First-principles data

ordered Ga0.2Al0.8Sb [Imm2] / DFT-HSE06 / magnetic moment 0.00 Bohr magnetons per atom